Compound; Space group; Case; Theory; Result
Pb₄Sr₂O₄BrCl₃; P1; -; evGW0@r²SCAN; theoretical energy band gap 3.64 eV
CoMoWTi; Imm2; using the TiNbMoCo cell parameters; PBEsol; "DOS near E_F (about ±0.2 eV) 1.067 states/eV per atom; mean Fermi speed 3.063 10⁵ m/s; near-E_F spin polarization 6.08 %; Hill-averaged shear modulus G_H 66.48 GPa; aggregate Young's modulus Y (VRH) 178.6 GPa; largest atomic spin magnetic moment 0.914 μ_B"
GaScZn₄O₇; P6₃/mmc; -; MACE-MPA-0+D3(BJ) (machine-learned potential); formation enthalpy -2.09 eV atom⁻¹
HgKN₃O₆; R3; -; SCAN0; theoretical energy band gap 3.90 eV
MgCd4SeTe4; R3m; -; GW (G0W0 from r²SCAN); theoretical energy band gap 1.48 eV
cubic niobium-three-tin; -; uniaxial ε_[001] = +2.4%, ε_⊥ = 0; HSE06; "DOS near E_F (about ±0.2 eV) 0.886 states/eV per atom; strain energy 0.343 meV/atom; σ (uniaxial, tension positive) 4.401 GPa"
SnInO₃; P3̄1m; -; SevenNet-l3i5 (machine-learned potential); B_0 69 GPa
ScCd2Zn; Fm-3m; on the lattice of ScAu2Zn; r2SCAN; B_0 115 GPa
Zn₆Mg₂Cs₂As₃P₃; Fmm2; Fmm2 site ordering, fraction of unlike pairs = 47%; r2SCAN; formation enthalpy -0.51 eV atom⁻¹
NaCuGa2Te4; I-42m; -; PBEsol; formation enthalpy -0.30 eV atom⁻¹
Ti₂TeSe; P6̄m2; using the Zr₂TeSe cell parameters; PBEsol; "DOS near E_F (about ±0.2 eV) 0.680 states/eV per atom; mean Fermi speed 2.222 10⁵ m/s"
Sn₃MgS₄; R3̄m; using the MgPb₃S₄ cell parameters; r2SCAN; "Hill-averaged shear modulus G_H 24.97 GPa; aggregate Young's modulus Y (VRH) 64.11 GPa; stiffness matrix element C11 76.39 GPa; stiffness matrix element C12 37.13 GPa; stiffness matrix element C13 32.76 GPa; stiffness matrix element C33 87.24 GPa"